DFT results

Crystal	Symmetry	System	Functional	Result	lab value
LaCuSb2 (1 0 1)	I4/mmm, No. 139	-	DFT (r2SCAN)	work function 4.35 eV	-
SrAl2C2	Amm2	-	DFT (r2SCAN)	energy of the cheapest swap of two unlike atoms 6.20 eV	-
kotoite-type trinickel diborate	-	-	hybrid DFT (HSE06)	largest atomic moment 1.73 μB; magnetisation 0.00 T; lead of parallel spins over the best other order -4 meV per magnetic atom	-
Mn4Se3Br2	P-3m1, No. 164	-	r2SCAN+rVV10	largest atomic moment 4.31 μB; magnetisation 0.00 T; lead of parallel spins over the best other order -112 meV per magnetic atom	-
CaGe2S2	P-3m1, No. 164	-	hybrid DFT (HSE06)	computed band gap 0.29 eV	-
V5Mn4Fe	R-3m	(10-17) surface	DFT (r2SCAN)	work function 4.16 eV	-
K4AgBiTe	R3m, No. 160	-	r2SCAN+rVV10	volume 42.5 Å³/atom	-
cubic tricopper nitride	-	-	hybrid DFT (HSE06)	computed least direct gap 1.69 eV; density 6.10 g/cm³; energy above competing phases 198 meV/atom	density = 5.84 g/cm³ (D0_9); Cu3N (Pm-3m): smallest direct gap = 1.9 eV (direct Tauc gap, N-rich film sputtered in N2+Ar at 5.0 Pa, surface oxidised, transmission)